Cs13Fe2O5 [P321] / PBEsol / net magnetization 0.00 μB/atom
Sr12Ni2Sn5 [P-6] / r2SCAN / ρ 4.31 g/cm3 / cohesion energy 2.99 eV per atom / electronic density of states at the Fermi level N(E_F) 0.36 per eV per atom
Cs₂AgNbSe₄ [Fddd] / HSE06 / calculated minimum vertical gap between the valence and conduction bands 2.44 eV
DyAu₆In [Pmmn] / PBE / incompressibility 104 GPa
RbCaBr₃ [Pnma] / PBE / ρ 3.34 g/cm3 / decomposition energy (negative if stable) -20 meV atom⁻¹ / cohesion energy 3.33 eV per atom
HoSbTe [P4/nmm] / PBE / formation energy per atom -1.08 eV per atom
Mn₅TiN₄ [P4/mmm] / r2SCAN / ρ 5.95 g/cm3 / decomposition energy (negative if stable) 12 meV atom⁻¹ / cohesion energy 4.82 eV per atom / electronic density of states at the Fermi level N(E_F) 0.37 per eV per atom
LiYb₂In₃ [P3m1] / r2SCAN / incompressibility 41 GPa
NiFeF₆ [P4/mmm] / r2SCAN+U / maximum local magnetic moment 4.03 μ_B / absolute value of the spin polarization at E_F 100 %
Mn₃IrC [Pm-3m] / r2SCAN / lowest energy among non-FM spin configurations, referenced to FM -209 meV per magnetic atom
FeSb [P6₃/mmc] / PBE / cell volume per atom 17.7 A^3/atom
NbMo₂O₈ [Cm] / r2SCAN+U / calculated band gap 1.20 eV
LiAlS₂ [Pna2₁] / a learned potential, harmonic, on a structure that the potential relaxed and DFT didn't / MLIP-predicted lowest ω_opt(Γ) (< 0 if imaginary) 98 cm^-1 / ω_max(Γ) (MLIP, no LO-TO splitting) 485 cm^-1 / MLIP-predicted frequency of the softest cell-doubling mode (negative for an unstable mode) 74 cm^-1 / wavenumber of the largest imaginary mode from a machine-learned force field (written as negative, 0 if absent) 0 cm^-1 / maximum phonon frequency (machine-learning potential) 548 cm^-1 / average vibrational frequency calculated with a machine-learned force field 298 cm^-1
half-Heusler LiMgBi / HSE06 / calculated minimum vertical gap between the valence and conduction bands 0.68 eV [observed: band gap = 0.4 eV (antifluorite type)]
TbPt₂Ge [Pnma] / PBE / rigidity modulus 46.8 GPa / modulus of elasticity in tension 126 GPa
LaZnTl [P6₃mc] / PBE / cell volume per atom 26.6 A^3/atom
Ba₂SrCr₂O₈ [P1] / r2SCAN+U / maximum local magnetic moment 0.77 μ_B / magnetisation μ_0M 0.12 T / lowest energy among non-FM spin configurations, referenced to FM 1 meV per magnetic atom
La₂NiSnO₆ [P2₁/c] / r2SCAN / formation energy per atom -2.70 eV per atom
SrTaSbO₆ [P-6c2] / r2SCAN / net magnetization 0.00 μB/atom
MgCN₂ [R-3m], compare: mixture / RPBE against the same mixture / RPBE energy relative to the mixture of competing phases -222 meV atom⁻¹
Li3Zr6Cl11 [P-3m1] / r2SCAN / rigidity modulus 30.5 GPa / modulus of elasticity in tension 75 GPa
Fe4Ni5Ge3 [P4/mmm] / r2SCAN / net magnetization 0.00 μB/atom
SrMg4GeSb2 [R-3m] / r2SCAN / formation energy per atom -0.71 eV per atom
HfTiN₂Cl₂ [Pmm2] / r2SCAN+rVV10 / net magnetization 0.00 μB/atom
BiSeI [Pnma] / r2SCAN with spin-orbit coupling / valence-band-edge spin splitting calculated with r²SCAN 0.000 meV / Rashba parameter at the VBM (r2SCAN) 0.00 eV Å / CBM spin splitting (r2SCAN) 0.000 meV / CBM Rashba splitting parameter calculated with r²SCAN 0.00 eV Å / ΔE_valley (VBM, r2SCAN) 0.000 meV
Li₂ZnSnSe₄ [Pc] / G0W0 with spin-orbit coupling / calculated band gap 3.03 eV [observed: band gap = 2.0 eV (monoclinic)]
K2Na2Lu3FeO8 [C2/m] / r2SCAN+U / formation energy per atom -2.73 eV per atom
La₂ThI₂Br₅ [I4/mmm] / r2SCAN+U / net magnetization 0.00 μB/atom
CsKCa2F6 [P4/mmm] / r2SCAN0 / calculated band gap 10.09 eV
BeAl₂SiN₄ [Pc] / r2SCAN / cell volume per atom 9.3 A^3/atom
NbSI [F-43m] / HSE06 / calculated minimum vertical gap between the valence and conduction bands 1.40 eV
HfV₂S₄ [P2₁2₁2] / r2SCAN / ρ 5.34 g/cm3 / decomposition energy (negative if stable) 17 meV atom⁻¹ / cohesion energy 5.45 eV per atom